tetragonal Fe3Ir (P4/mmm), (001) biaxial strain, ε = +2.4%; WC; computed band gap 0.00 eV